Calculated properties

SrMgGa4 (P-6m2, No. 187), (11-20) slab, 6.6 Å thick film by r²SCAN => average DOS within approximately ±0.2 eV of the Fermi level 0.472 states/eV per atom
Ni2Ga2Al (P-3m1, No. 164) by TASK => average DOS within approximately ±0.2 eV of the Fermi level 0.229 states/eV per atom
Au3Zn (P-6m2, No. 187), (11-20) slab, 4.4 Å thick film by DFT-LDA => average DOS within approximately ±0.2 eV of the Fermi level 0.346 states/eV per atom
Ca2Cu4SiGe (P-3m1, No. 164), (10-10) slab, 10.6 Å thick film by PBEsol+D3 (remark: doubtful) => average DOS within approximately ±0.2 eV of the Fermi level 0.455 states/eV per atom
TiAuAl (P-6m2, No. 187), (11-20) slab, 8.7 Å thick film by r²SCAN => average DOS within approximately ±0.2 eV of the Fermi level 1.063 states/eV per atom
ScAgCuIn (F-43m, No. 216), (110) slab, 9.2 Å thick film by HSE => average DOS within approximately ±0.2 eV of the Fermi level 0.376 states/eV per atom
YNi2Zn4 (I4/mmm), (100) surface, 9.5 Å film by GGA-PBEsol => average DOS within approximately ±0.2 eV of the Fermi level 0.561 states/eV per atom
hexagonal hafnium diboride, (10-11) slab, 19.2 Å thick film by HSE => average DOS within approximately ±0.2 eV of the Fermi level 0.126 states/eV per atom
ZrNbAlC (P-6m2, No. 187) by DFT-LDA => average DOS within approximately ±0.2 eV of the Fermi level 0.381 states/eV per atom
Sc2SiSe (Cmcm, No. 63), (001) slab, 3.7 Å thick film by r2SCAN+SOC => average DOS within approximately ±0.2 eV of the Fermi level 1.103 states/eV per atom
TiTaW2 (F-43m, No. 216), (110) slab, 11.2 Å thick film by r²SCAN => average DOS within approximately ±0.2 eV of the Fermi level 1.121 states/eV per atom
Fe4CoGa2 (R-3m, No. 166), (0001) slab, 5.8 Å thick film by GGA-PBEsol => average DOS within approximately ±0.2 eV of the Fermi level 0.927 states/eV per atom, spin polarisation near the Fermi level -68.60 %, maximum local spin moment 2.581 μ_B
SrRhGa (P4/nmm, No. 129), (101) slab, 3.7 Å thick film by r2SCAN+SOC (remark: doubtful) => average DOS within approximately ±0.2 eV of the Fermi level 0.467 states/eV per atom
BaIr2Sn2 (Fddd, No. 70), (010) slab, 11.5 Å thick film by GGA-PBEsol => average DOS within approximately ±0.2 eV of the Fermi level 0.541 states/eV per atom
HfPtNiZn (I-4m2, No. 119), (100) slab, 7.9 Å thick film by r²SCAN => average DOS within approximately ±0.2 eV of the Fermi level 0.662 states/eV per atom
NiCuIn4 (P4/mmm, No. 123), (101) slab, 10.7 Å thick film by r²SCAN (remark: doubtful) => average DOS within approximately ±0.2 eV of the Fermi level 0.457 states/eV per atom
MoCo2Pt (I-4m2, No. 119), (100) slab, 3.7 Å thick film by BLYP => average DOS within approximately ±0.2 eV of the Fermi level 1.622 states/eV per atom, spin polarisation near the Fermi level -38.03 %, maximum local spin moment 1.580 μ_B
Y2Ni2Ga (Immm), (100) surface, 8.3 Å film by r2SCAN-L => average DOS within approximately ±0.2 eV of the Fermi level 0.825 states/eV per atom
SrCoTeO5 (C2/c, No. 15), (010) slab, 9.4 Å thick film by GGA-PBEsol => average DOS within approximately ±0.2 eV of the Fermi level 0.363 states/eV per atom, spin polarisation near the Fermi level -100 %, maximum local spin moment 2.509 μ_B
Zr2BTe (P63/mmc, No. 194), (11-20) slab, 5.4 Å thick film by HSE => average DOS within approximately ±0.2 eV of the Fermi level 0.323 states/eV per atom
Ti2WSi2 (P4/mbm, No. 127), (100) slab, 9.7 Å thick film by r²SCAN => average DOS within approximately ±0.2 eV of the Fermi level 0.721 states/eV per atom
V2TiO5 (Cmcm, No. 63), (010) slab, 9.6 Å thick film by GGA-PBEsol => average DOS within approximately ±0.2 eV of the Fermi level 0.635 states/eV per atom, spin polarisation near the Fermi level 99.14 %, maximum local spin moment 1.487 μ_B
Sc4InSnC2 (P-6m2, No. 187), (11-20) slab, 6.6 Å thick film by r2SCAN+SOC (remark: doubtful) => average DOS within approximately ±0.2 eV of the Fermi level 0.281 states/eV per atom
Y4SiGeS2 (I-4m2, No. 119) by optB88-vdW => average DOS within approximately ±0.2 eV of the Fermi level 0.201 states/eV per atom
Ir2CoGe4, (110) slab, film thickness ~10 Å, plane indexed on the ordered lattice by optB88-vdW => average DOS within approximately ±0.2 eV of the Fermi level 0.620 states/eV per atom
Y5AuCu4 (P4/mmm, No. 123) by HSE => average DOS within approximately ±0.2 eV of the Fermi level 0.486 states/eV per atom
WPd3, (100) slab, film thickness ca. 9 Å, {0001} surface in the underlying hexagonal setting, Pt substitution at the outermost Pd positions by r²SCAN => average DOS within approximately ±0.2 eV of the Fermi level 0.630 states/eV per atom
Y2Sb, (001) slab, ~8 Å thick, outermost Y replaced by Lu by LDA+U => average DOS within approximately ±0.2 eV of the Fermi level 0.821 states/eV per atom
Ca3LaGe2 (Pmc21), (110) surface, 8.5 Å film by r2SCAN+D3(BJ)-ATM => average DOS within approximately ±0.2 eV of the Fermi level 0.406 states/eV per atom
VPd2NiGe2 (P-4m2, No. 115), (001) slab, 13.3 Å thick film by GGA-PBEsol => average DOS within approximately ±0.2 eV of the Fermi level 0.846 states/eV per atom, spin polarisation near the Fermi level 3.93 %, maximum local spin moment 1.355 μ_B
Ca3PtGa3Sn2 (P-62m, No. 189) by HSE => average DOS within approximately ±0.2 eV of the Fermi level 0.247 states/eV per atom
HfPd2Ag (P4/mmm, No. 123) by r2SCAN+SOC => average DOS within approximately ±0.2 eV of the Fermi level 0.305 states/eV per atom, Fermi velocity averaged over the Fermi surface 6.946 10⁵ m/s